oxidation in water of the germanium–hydrogen bond of GeH(GeH$_{3}$)$_{2}$-H, a cluster representing germanium, by H$_{2}$O$_{2}$, 1 further explicit water, etchant at 1 mol/L, one-step oxidation; ωB97M-V/C-PCM//B3LYP-D4 (remark: this method missed its lab check; probably too high, as this functional overestimates saddles with a long O-O bond); ΔG(separated reactants → TS, 25 °C) for concerted formation of Ge–O and H–O and cleavage of Ge–H and O–O: 176.8 kJ mol⁻¹
aqueous oxidation of the Ge-Ge bond of GeH3-GeH3 (a cluster model of germanium) by peracetic acid, 3 further explicit waters, etchant at 1 mol/L, one-step oxidation; ωB97M-V/C-PCM//B3LYP-D4 (remark: this method missed its lab check; probably too high, as this functional overestimates saddles with a long O-O bond); Gibbs energy of the transition state relative to the separated reactants (2 Ge-O bonds form, Ge-Ge breaks and O-O breaks, 25 °C): 163.2 kJ/mol
attack of OH⁻(aq) that breaks the Hf–O bond of HfF$_{3}$-OSi(OH)$_{3}$ (a cluster representing hafnium silicate), 3 further explicit waters, etchant at 1 mol/L, hydrolysis; ωB97M-V/SMD//B3LYP-D4 (remark: this method missed its lab check; no saddle was found, so a constrained structure stands in for it; includes the metal's uptake of water; the metal may hold too few waters; forms with a further bridge, which can be much lower, were left out); free energy barrier to Hf–O bond breaking measured from the isolated reactants at 25 °C: -85.6 kJ mol⁻¹
neutral Sn–O bond hydrolysis in Sn(OH)$_{3}$–OSn(OH)$_{3}$ (SnO$_{2}$ cluster model) in water, 2 further explicit waters, in pure water, hydrolysis; LC-ωPBE-D3(BJ)/SMD//B3LYP-D4 (remark: this method missed its lab check; in ωB97M-V/SMD it lies below a neighboring minimum, so is no barrier from that side; includes the metal's uptake of water; the metal may hold too few waters; forms with a further bridge, which can be much lower, were left out); free energy barrier to Sn–O bond breaking measured from the isolated reactants at 25 °C: -27.7 kJ mol⁻¹
Ge-Ge oxidation in GeH(SiH$_{3}$)$_{2}$-GeH$_{3}$ (SiGe model cluster) by H$_{2}$O$_{2}$(aq), 3 further explicit waters, etchant at 1 mol/L, one-step oxidation; ωB97M-V/SMD//B3LYP-D4 (remark: this method missed its lab check; probably too high, as this functional overestimates saddles with a long O-O bond); Gibbs energy of the transition state relative to the separated reactants (2 Ge-O bonds form, Ge-Ge breaks, O-O breaks and 4 H transfers, 25 °C): 184.5 kJ/mol
aqueous In–Sb oxidation reaction between Br$_{2}$ and the InCl$_{2}$(H$_{2}$O)–SbH$_{2}$ molecular cluster model of InSb, 3 further explicit waters, etchant at 1 mol/L, one-step oxidation; ωB97M-V/SMD//B3LYP-D4 (remark: this method missed its lab check; in ωB97M-V/SMD it lies below a neighboring minimum, so is no barrier from that side; includes the metal's uptake of water; the metal may hold too few waters); ΔG(separated reactants → TS, 25 °C) for concerted formation of In–Br and Sb–Br and cleavage of In–Sb and Br–Br: 42.9 kJ mol⁻¹
wet-chemical oxidation of the germanium–tin bond in GeH$_{3}$–SnH$_{3}$ (GeSn cluster model) by aqueous peracetic acid, 3 further explicit waters, etchant at 1 mol/L, one-step oxidation; ωB97M-V/C-PCM//B3LYP-D4 (remark: this method missed its lab check; probably too high, as this functional overestimates saddles with a long O-O bond); ΔG(separated reactants → TS, 25 °C) for concerted formation of Ge–O and Sn–O and cleavage of Ge–Sn and O–O: 148.2 kJ mol⁻¹
Si–H oxidation in SiH(SiH$_{3}$)$_{2}$–H (Si cluster model) by Br$_{2}$(aq), 3 further explicit waters, etchant at 1 mol/L, one-step oxidation; ωB97M-V/SMD//B3LYP-D4 (remark: this method missed its lab check; no saddle was found, so a constrained structure stands in for it); Gibbs energy of the transition state relative to the separated reactants (Si-O forms, H-Br forms, Si-H breaks, Br-Br breaks and H transfer, 25 °C): 42.7 kJ/mol